| crystal | symmetry | case | method | remark | result |
|---|---|---|---|---|---|
| InGaZnO4 | P2/m | Se on O's site, with its cations ordered, on the O site with 1 Ga + 3 In neighbours at a mean 2.15 Å, net spin 1 μB at charge +1 and 0 μB at charge 0, in a metastable form at charge +1 | DD-r2SCAN | one charge is never the lowest (negative U); from an extrapolated curve; such barriers missed their lab check, and real ones can be far lower | classical capture barrier from the configuration-coordinate curves (hole capture at charge 0) 0.14 eV |
| a-SiO2 surface, OH coverage 4.1 nm⁻² | - | etch step (*O)2Si(OH)2 + HF(g) → (*O)2SiF(OH) + H2O(g) (HF replacing OH), site with one Si atom initially bonded to four O atoms (1.60, 1.63, 1.64, 1.64 Å), 1.45 nm² surface cell | r2SCAN+rVV10 | one patch of a glass that a learned potential made; one site of one small amorphous model; the surface is metastable, as it has a lower form | length of the new Si-F bond in the product 1.58 Å |
| ferroelectric orthorhombic HfO2 | - | W_Hf defect, most stable configuration of each charge state | HSE | the supercell may bias an open shell's anisotropy; not checked against measurements | lowest principal value of the elastic dipole (positive if it expands the crystal) (charge +1, Fermi level at the valence band top) -8.7 eV; middle principal value of the elastic dipole (positive if it expands the crystal) (charge +1, Fermi level at the valence band top) -6.7 eV; highest principal value of the elastic dipole (positive if it expands the crystal) (charge +1, Fermi level at the valence band top) -3.5 eV |
| gas-phase ion-pair formation e⁻ + Zr(NH2)(NMe2)2 → Zr(NH2)(NMe2)⁺ + NMe2⁻ + e⁻ | - | - | PBE0-D3(BJ)//ωB97X-D3(BJ) | not checked against measurements | thermochemical threshold energy at 0 K 9.12 eV |
| clean Mo(110) surface | - | MoCl5 adsorbed on a full inhibitor layer of p-toluidine (bound by toluidine → C7H8N* + ½ H2; 2.0 per nm²), less one molecule per cell,, simulation cell cross-section 1.54 nm² | transition-state theory on optB88-vdW//r2SCAN+rVV10 | not checked against measurements; with estimated vibrations | Arrhenius activation energy of molecular desorption (400 °C) 5.02 eV; log10 of the rate constant of molecular desorption in s⁻¹ (250 °C) -30.3; log10 of the rate constant of molecular desorption in s⁻¹ (400 °C) -19.5; log10 of the rate constant of molecular desorption in s⁻¹ (550 °C) -12.7 |
| CH3C(C)CHC(C)CH2* → CH3C(C)CHC(C)CH* + H* on Ru(0001) | - | - | harmonic transition-state theory on rev-vdW-DF2 | this method missed its lab check on barriers | log10 of the forward rate constant in s⁻¹ (200 °C) 6.8; log10 of the forward rate constant in s⁻¹ (300 °C) 7.9; log10 of the forward rate constant in s⁻¹ (400 °C) 8.7; log10 of the backward rate constant in s⁻¹ (300 °C, per site at unit coverages) 8.6 |
| GaMe3 adsorbed on amorphous Al2O3 with 7.2 F per nm² | - | coverage 0.90 per nm², intact | r2SCAN+rVV10 | one small patch, and a learned potential made the glass; the surface is metastable, as it has a lower form; at best metastable, as a reacted form is lower in r2SCAN+rVV10; a bond of the surface opens | deformation energy of the surface 1.12 eV; deformation energy of the adsorbate 1.16 eV; interaction energy of the deformed adsorbate and surface -3.25 eV; nonlocal dispersion term of the adsorption energy -0.40 eV |
| CaCu4In | F-43m, No. 216 | - | GGA-PBEsol | not checked against measurements | product ρλ of resistivity and mean free path (constant mean free path) 11.6 ×10⁻¹⁶ Ω m² |
| Si(100)-(2×1):Cl with one Cl on each dimer atom | - | etch step (*Si)2(*SiCl)GeCl + Cl2(g) → (*Si)2GeCl2 + *SiCl2 (Cl2 breaking the Ge-Si dimer bond; Ge in place of the reacting Si atom), 1.18 nm^2 surface supercell | r2SCAN+rVV10 | its electronic state is in doubt | Ge-Cl distance at the transition state (a bond that the reaction forms) 3.66 Å; Si-Cl distance at the transition state (a bond that the reaction forms) 2.54 Å; Cl-Cl distance at the transition state (a bond that the reaction breaks) 2.34 Å; Ge-Si distance at the transition state (a bond that the reaction breaks) 2.53 Å; lower bound on the transition state's imaginary frequency 330 cm-1 |
| the reaction CH3CHCH3* → CH3CCH3* + H* on N/Ti-terminated TiN(100) | - | - | RPBE//rev-vdW-DF2 | not checked against measurements | reaction energy (each species adsorbed separately) 1.70 eV |
| β-Si3N4 | P63/m | P on N's site, on the N site with 3 Si neighbours at a mean 1.74 Å, net spin 1 μB at charge +1 and 0 μB at charge 0, in a metastable form at charge +1 | DD-r2SCAN | one charge is never the lowest (negative U); one vibration describes it poorly; from an extrapolated curve; such barriers missed their lab check, and real ones can be far lower | classical capture barrier from the configuration-coordinate curves (hole capture at charge 0) 0.03 eV |
| reaction CoCp(CO)2* → Co(CO)2* + (Cp)* on Co/Si-terminated CoSi2(110) | - | - | rev-vdW-DF2 | this method puts whole depositions too far uphill | reaction energy (each species adsorbed separately) -0.62 eV |